regular Si-Si bond with added H and F near the interface of Si4O5N2 on Si(001), 1.0 Å into the Si from interface 1 by HSE (remark: one site in one model; not checked against measurements) => passivation reaction energy (negative if exothermic) exchanging atoms with H2 molecules and F2 molecules (Fermi level at mid-gap of Si) -3.90 eV, passivation reaction energy (negative if exothermic) from HF (Fermi level at mid-gap of Si) -0.99 eV
V_O + H + F complex near the a-SiO2/a-InGaZnO4 interface, 0.3 Å into the amorphous SiO2 from interface 1 by HSE (remark: one site in one model; a nearby site is lower; a lower state of another sort isn't counted; not checked against measurements) => passivation reaction energy (negative if exothermic) exchanging atoms with H2 molecules and F2 molecules (Fermi level at mid-gap of amorphous InGaZnO4) -5.75 eV, passivation reaction energy (negative if exothermic) from HF (Fermi level at mid-gap of amorphous InGaZnO4) -2.85 eV
O vacancy with added H and F near the interface of amorphous Al2O3 on β-Ga2O3(-201), 1.1 Å into the amorphous Al2O3 from interface 1 by HSE (remark: one site in one model; a lower structure may be missing; its depth differs with its charge; not checked against measurements) => passivation reaction energy (negative if exothermic) exchanging atoms with H2 molecules and F2 molecules (Fermi level at mid-gap of β-Ga2O3) -6.14 eV, passivation reaction energy (negative if exothermic) from HF (Fermi level at mid-gap of β-Ga2O3) -3.24 eV